Calculated properties

a-Al<sub>2</sub>O<sub>3</sub> on a-InGa<sub>3</sub>Zn<sub>2</sub>O<sub>8</sub>, O atom (bonded to 2 Ga at 1.84 to 1.93 Å and 1 In at 2.16 Å; 1.5 Å from the defect's centre; 6.6 Å into the amorphous InGa3Zn2O8 from the interface) at an O vacancy (charge +2; 6.5 Å into the amorphous InGa3Zn2O8 from the interface) in a stack; PBEsol ΔSCF on HSE06 geometries (remark: atoms' shifts narrowly missed their lab check; one small model of the interface; includes a wider rearrangement of the stack; atoms move off their sites); oxygen 1s binding energy minus its average over the interior of the amorphous InGa<sub>3</sub>Zn<sub>2</sub>O<sub>8</sub> lacking the defect 0.89 eV; O 1s ΔBE (initial-state part, ref. mean BE inside a-InGa<sub>3</sub>Zn<sub>2</sub>O<sub>8</sub> without the defect) 0.94 eV; screening contribution to the O 1s binding-energy shift with respect to the average inside the a-InGa<sub>3</sub>Zn<sub>2</sub>O<sub>8</sub> without the defect -0.05 eV
first transition state in the aqueous cleavage of the Ge-Ge bond of GeH2(GeH3)-GeH3 (a cluster model of germanium) by OH⁻, 4 further explicit waters, etchant at 1 mol/L, direct path with no adduct; at this point: Ge-O forms and Ge-Ge breaks; ωB97M-V/SMD//B3LYP-D4; Ge(central)–Ge(leaving) Wiberg index 0.79; q<sub>IAO</sub>(central Ge) 0.34 e; IAO charge on the leaving Ge 0.06 e; Wiberg bond index (WBI) for the incipient Ge–O bond 0.25
InGaZnO<sub>4</sub> quenched into the amorphous state at 270 K ps⁻¹, O atom (of a hydroxyl; neighbours In at 2.15 Å (which has 5 O), Zn at 2.30 Å (5 O), In at 2.42 Å (5 O); H at 0.974 Å; 0.97 Å from the defect) at interstitial H (charge +1; as a hydroxyl; nearest metals Zn at 2.6 Å, In at 2.6 Å, In at 2.7 Å, Zn at 2.9 Å and Ga at 3.2 Å); r2SCAN with half a core hole (remark: such values missed their lab check; a learned potential made the glass; includes a lasting rearrangement of the glass); change in oxygen K-edge X-ray absorption onset energy from that of the same atom without the defect 1.72 eV; E<sub>centroid</sub>(with defect) − E<sub>centroid</sub>(without defect) for the same atom's O K-edge absorption 1.04 eV
alpha-quartz SiO<sub>2</sub>, C–S complex (C<sub>O</sub>–S<sub>O</sub>), charge +1, spin 1/2, about C1 symmetry, nucleus: Si with 3 O at 1.61 Å and 1 C at 1.86 Å, 1.86 Å from the atom with the most spin; hybrid DFT (HSE06) (remark: the isotropic part lacks core polarization); isotropic hyperfine interaction with the ²⁹Si nucleus 39.9 MHz; ²⁹Si anisotropic hyperfine parameter b (with A∥ = a + 2b) 1.02 MHz
aqueous OH⁻ attack on the Si-H bond in SiH<sub>2</sub>(CH<sub>3</sub>)-H as a cluster model of hydrogen-rich SiC or SiCO, microsolvated by 3 extra waters, 1 mol/L etchant, associative route; ωB97M-V/C-PCM//B3LYP-D4 (remark: this method missed its lab check); Gibbs free energy change from the separated reactants to the product complex at 25 °C -75.3 kJ/mol
prereaction complex for gas-phase formation of Mo(PH<sub>2</sub>)Cl<sub>4</sub> and HCl from MoCl<sub>5</sub> and PH<sub>3</sub> by protonolysis, S = 1/2; PW6B95-D3(BJ)//ωB97X-D3(BJ) (remark: not checked against measurements); H(298 K) − ΣH(free reactants, 298 K) -64.8 kJ/mol
gas-phase reaction MoCp2 + SiH(OSiH3)3 → MoH(Si(OSiH3)3)Cp2, second reactant: a molecular model of a hydride; surface modeled: silica; PBE0-D3(BJ)//ωB97X-D3(BJ) (remark: not checked against measurements; spin-contaminated); ΔH‡ (298 K, singlet path, vs. separated reactants) 9.0 kJ/mol
gas-phase dissociative ionization e⁻ + ZnCl2(OMe2) → ZnCl(OMe2) + Cl⁺ + 2 e⁻; CCSD(T)//ωB97X-D3(BJ) (remark: not checked against measurements); thermodynamic threshold energy at 0 K 17.62 eV
zinc-blende BN, antisite N on the B sublattice (N<sub>B</sub>), charge -1, spin 1/2, about Cs symmetry, nucleus: N with 1 N at 1.43 Å and 3 B at 1.54 to 1.61 Å, 2.87 Å from the atom with the most spin, mean of 2 alike; hybrid DFT (HSE06); principal component of A(¹⁴N) with the smallest absolute value 1.48 MHz; intermediate-magnitude principal value of the ¹⁴N hyperfine tensor 1.83 MHz; A(¹⁴N) principal value (largest in magnitude) 10.6 MHz; core contribution to A<sub>iso</sub>(¹⁴N) -2.17 MHz
amorphous ternary oxide containing indium and gallium in a mole ratio of 1 to 2, O atom (neighbours Ga at 1.83 Å (which has 4 O), In at 2.04 Å (5 O), In at 2.12 Å (5 O); 2.56 Å from the defect) at interstitial H (charge -1; as H on metal; nearest metals Ga at 1.7 Å, In at 1.9 Å, Ga at 3.1 Å, Ga at 3.2 Å and In at 3.2 Å); r2SCAN ΔSCF (remark: not checked against measurements; a learned potential made the glass; usually not the lowest form at this charge; includes a lasting rearrangement of the glass; without the cell's charged background, about 0.2 eV higher per unit of positive charge); O 1s BE shift vs. mean O BE of the defect-free film 0.00 eV
RuAl (space group #221), vanadium diffusion by exchange with a vacancy, on the Al sublattice, in a pair with one Al vacancy; DFT (r2SCAN) (remark: in the lowest pair an atom of Ru has filled the Al vacancy and left its own site empty); Bader charge of V in the lowest-energy configuration 1.22 e; V magnetic moment in the lowest-energy configuration 0.01 μ_B; relaxation volume Ω<sub>rel</sub> of the lowest-energy state -0.7 Å^3; closest V-Ru contact in the lowest-energy structure 2.52 angstrom; closest V-Al contact in the lowest-energy structure 2.93 angstrom
corundum (Al<sub>2</sub>O<sub>3</sub>), Hf–vacancy complex (Hf<sub>Al</sub>–V<sub>Al</sub>), charge 0, spin 1, about C1 symmetry, nucleus: Al with 6 O at 1.83 to 1.96 Å, 1.88 Å from the atom with the most spin; PBEsol on HSE06 geometries; ²⁷Al quadrupolar coupling constant -1.79 MHz; spin-up minus spin-down electron count in the atom's Voronoi cell -0.003 electrons
zinc-blende CdTe, Mo-on-Cd substitution (Mo<sub>Cd</sub>); DD-RSH-CAM; nearest-neighbour Mo–Te distance, charge state +2 2.62 angstrom; magnitude of the Mo displacement from its lattice site for defect charge +2 0.07 angstrom; nearest-neighbour Mo–Te distance, charge state +1 2.70 angstrom; magnitude of the Mo displacement from its lattice site for defect charge +1 0.11 angstrom; nearest-neighbour Mo–Te distance, charge state 0 2.75 angstrom; magnitude of the Mo displacement from its lattice site for defect charge 0 0.01 angstrom
oxygen vacancy with 2 incorporated fluorine atoms near the interface of amorphous Al<sub>2</sub>O<sub>3</sub> on amorphous SiO<sub>2</sub>, within non-crystalline SiO<sub>2</sub>, 1.7 Å from interface no. 1; hybrid DFT (HSE06) (remark: one site in one model; includes a wider rearrangement of the stack; this method missed its lab check); Fermi level above the amorphous Al<sub>2</sub>O<sub>3</sub> VBM at which charge states +1 and 0 have equal formation energy 0.86 eV
V_O near the interfaces of a HfO<sub>2</sub>/SiO<sub>2</sub> bilayer on Si(001), within amorphous SiO<sub>2</sub>, 0.8 Å from interface 3 (second SiO<sub>2</sub>/HfO<sub>2</sub> boundary), site bound to 2 Hf + 1 Si; HISS (remark: one site in one model; a metastable level in HSE06; not converged with the cell's size; the same calculation in HSE06 missed its lab check); E(+2/+1) − E<sub>V</sub>, with E<sub>V</sub> of Si 0.61 eV
N-terminated ε-TaN(10-11) with Pt in place of one N atom in the top plane, relaxed Pt position: off-site; r2SCAN+rVV10 on rescaled rev-vdW-DF2 geometries (remark: the same calculation in rev-vdW-DF2 missed its lab check on pure metals); substitution energy of Pt for N, Pt from solid Pt, N returned to gaseous NH<sub>3</sub> minus 3/2 H<sub>2</sub> 1.23 eV; ΔE<sub>seg</sub> (this site minus the equivalent site at 4.8 Å depth) -5.91 eV
2H-MoS<sub>2</sub> (space group #194), vacancy–H complex (V<sub>S</sub>–H<sub>i</sub>), 2H polytype, at the measured lattice, charge +1, atom: S with 3 Mo at 2.39 to 2.41 Å, 4.0 Å from the defect; r2SCAN ΔSCF (remark: such values missed their lab check, which had only other elements; less sure, as charge may have moved towards the hole); E<sub>B</sub>(S 2p) − E<sub>B</sub>(S 2p, perfect crystal) 0.47 eV; final-state relaxation contribution to the S 2p BE shift from the perfect-lattice value -0.04 eV
a-Na<sub>2</sub>Si<sub>2</sub>O<sub>5</sub>, reaction Na-O + NH3 → Na-NH2 + H-O of one molecule with one Na-O bond, one 2.27 Å bond, chosen for its low-lying saddle point, between the attacked Na (bonded to 4 O) and the leaving O (bonded to 1 Si and 3 Na, at 88°, 120° and 139° to the bond); rev-vdW-DF2 on r2SCAN+rVV10 geometries (remark: barely checked against measurements; a learned potential made the glass; other bonds change too; probably about 0.2 eV too low, to judge by coupled cluster on molecules; the search is unsure in glasses with a metal; includes a lasting rearrangement of the glass; a higher saddle may lie on the way); energy of the transition state with respect to the separated reactants (free molecule and glass) 0.56 eV
uncoated beta-Ga<sub>2</sub>O<sub>3</sub>(010), ordered monolayer of the carboxylic acid C19H38O2 (R-COOH → RCOO* + H*, R = octadecyl, H* on a surface anion), molecules packed at 2.91 per nm², 2 to a cell; BEEF-vdW on rev-vdW-DF2 geometries (remark: this kind of calculation missed its lab check; such changes were mostly too negative); coating-induced work function change Δφ from the vacuum level shift under flat-band conditions -1.45 eV
H loss from adsorbed HCOOH to give HCOO* and H* on Ru(0001) after preadsorption of 1.9 C5H5 per nm², supercell area of 1.59 nm²; harmonic transition-state theory on RPBE//rev-vdW-DF2; log10 k<sub>f</sub>(200 °C) in s⁻¹ 12.7; log10 k<sub>f</sub>(300 °C) in s⁻¹ 12.8; log10 k<sub>f</sub>(400 °C) in s⁻¹ 12.9; base-10 logarithm of the per-site reverse rate constant in s⁻¹ at 300 °C and unit coverages 3.0
ScF<sub>3</sub>(100) at its fivefold site, reaction Sc(N2H4)* + 3 F* → Sc vacancy + ScF3(N2H4)(g) at a top Sc atom (originally bonded to 5 F), 1.62 nm² supercell; ωB97M-V//r2SCAN+rVV10 (remark: not checked against measurements; includes a rearrangement of the surface; the vacancy's form may be peculiar to r2SCAN+rVV10); desorption energy of the volatile etch product 5.99 eV
A-type La<sub>2</sub>O<sub>3</sub>, Al–vacancy complex (Al<sub>La</sub>–V<sub>La</sub>), charge -3, C1 but nearly Cs symmetry, local vibrational mode: the 2nd highest of 4; PBEsol at r2SCAN's lattice (remark: its lab check passed, but had no case like this); harmonic vibrational frequency 637 cm^-1
amorphous 3:1:2 indium-gallium-zinc oxide, O atom (bonded to 2 In and 2 Zn; 2.93 Å from the defect) at an O vacancy (charge +2; the missing O was bonded to 2 In and 1 Zn; nearest metals Zn at 2.2 Å, In at 2.3 Å, In at 2.4 Å, Zn at 2.7 Å and In at 3.0 Å); HSE06 on r2SCAN geometries (remark: such values missed their lab check; a learned potential made the glass; includes a lasting rearrangement of the glass); ¹⁷O quadrupole coupling C_Q (eQV_zz/h) 2.36 MHz
W (space group #229), ordered alloy with Mo substituting for 1 of 16 W atoms, W<sub>15</sub>Mo cell in Pm-3m, no net charge, uniaxial-stress tension in [100], other stress components zero; DFT (r2SCAN); bond length d of the most stretched W–W pair at a tensile strain of 12.5% 3.570 angstrom; bond length d of the most stretched W–W pair at a tensile strain of 15% 3.663 angstrom; bond length d of the most stretched W–W pair at a tensile strain of 17.5% 3.746 angstrom; bond length d of the most stretched W–W pair at a tensile strain of 20% 3.830 angstrom